Simulation summary

[hybrid DFT (HSE06)] alpha-quartz O2Si (space group P3_221), Pt(Si), charge +1, spin 1/2, about C2 symmetry, nucleus: O with 2 Si at 1.60 to 1.61 Å, 4.27 Å from the atom with the most spin, mean of 2 alike (remark: the ground state is unsure): site-projected net spin of p character (PAW sphere) = 0.014 electrons